First-principles data

## ordered Mg$_{0.75}$Cd$_{0.25}$Te (P$\bar{4}$3m), substitutional Bi on the Te site, alloy with an ordered atomic arrangement
DD-RSH-CAM results
remark: spin-orbit coupling matters here, and is left out; this method missed its lab check
(3+/2+) charge transition level above the VBM: 0.41 eV
(3+/2+) charge transition level below the CBM: 2.94 eV
(0/-) charge transition level above the VBM: 1.43 eV
(0/-) charge transition level below the CBM: 1.93 eV

## ordered In$_{0.25}$Al$_{0.75}$P (P$\bar{4}$3m), substitutional Pd on the In site, alloy with an ordered atomic arrangement
r2SCAN with HSE06 band edges results
remark: less sure for a partly filled d or f shell; a charge may not be stable; the host's gap may be too narrow
(2+/+) charge transition level above the VBM: 0.13 eV
(2+/+) charge transition level below the CBM: 2.27 eV

## tetragonal rutile tin(IV) oxide, substitutional Au on the Sn site, minimum-energy configuration at every charge state
HSE06 results
remark: not checked against measurements
(+/0) charge transition level above the VBM: 1.91 eV
pressure coefficient of the (+1/0) charge transition level with respect to the valence band edge: 20 meV/GPa
pressure dependence of the (+1/0) level depth below E$_C$, d(E$_C$ − E$_T$)/dP: 35 meV/GPa

## monoclinic HfO2 (P21/c), Ta on Hf's site next to interstitial H, net spin 1 μB at charge -1 and 2 μB at charge -2, in a metastable form at charge -1
r²SCAN results
remark: the pair isn't bound at some charges; this method missed its lab check
(-/2-) charge transition level above the VBM: 4.46 eV
(-/2-) charge transition level below the CBM: 0.13 eV

## gallium monoarsenide, substitutional Na on the Ga site, minimum-energy configuration at every charge state
r²SCAN results
(-/2-) charge transition level above the VBM: 0.35 eV
pressure coefficient of the (-1/-2) charge transition level with respect to the valence band edge: 8 meV/GPa
pressure dependence of the (-1/-2) level depth below E$_C$, d(E$_C$ − E$_T$)/dP: 103 meV/GPa

## magnesium aluminium oxide spinel, substitutional Si on the O site
G₀W₀@r2SCAN + r2SCAN relaxation energies results
remark: the host's gap may be too narrow; not converged with the cell's size; not checked against measurements
(-/2-) charge transition level above the VBM: 6.83 eV

## beta-Ga2O3 (C2/m), Be on Ga's site next to S on O's site, in its lowest form at each charge
HSE06 results
remark: its two charges lie on unlike sites or axes; not checked against measurements
(3+/+) charge transition level above the VBM: 1.81 eV
pressure coefficient of the (+3/+1) charge transition level with respect to the valence band edge: -27 meV/GPa
pressure dependence of the (+3/+1) level depth below E$_C$, d(E$_C$ − E$_T$)/dP: 74 meV/GPa

## alpha-aluminium oxide, substitutional C on the O site, total magnetic moment 1 μB for q = -1 and 0 μB for q = -2, metastable configuration at q = -2
r²SCAN results
remark: this method missed its lab check
(-/2-) charge transition level above the VBM: 4.88 eV
(-/2-) charge transition level below the CBM: 2.27 eV

## monoclinic zirconium oxide (P2$_1$/c), substitutional Y on the Zr site
DD-RSH-CAM results
remark: this method missed its lab check
(+/-) charge transition level above the VBM: 1.59 eV
(+/-) charge transition level below the CBM: 4.74 eV

## aluminium nitride, complex of substitutional Ga on the Al site and an Al-site vacancy, total magnetic moment 1 μB for q = -2 and 0 μB for q = -3, metastable configuration at q = -2
r²SCAN results
remark: this method missed its lab check
(2-/3-) charge transition level above the VBM: 2.38 eV
(2-/3-) charge transition level below the CBM: 2.53 eV

## ordered Sc$_{0.125}$Al$_{0.875}$N (Cm), substitutional Au on the Sc site, alloy with an ordered atomic arrangement
G₀W₀@r2SCAN + r2SCAN relaxation energies results
remark: spin-orbit coupling matters here, and is left out; less sure for a partly filled d or f shell; the host's gap may be too narrow; not converged with the cell's size; not checked against measurements
(-/2-) charge transition level above the VBM: 3.12 eV

## CuAu-I Ga$_{0.5}$Al$_{0.5}$As, substitutional P on the Al site, alloy with an ordered atomic arrangement
DD-RSH-CAM results
remark: a charge may not be stable
(0/-) charge transition level above the VBM: 1.90 eV
(0/-) charge transition level below the CBM: 0.11 eV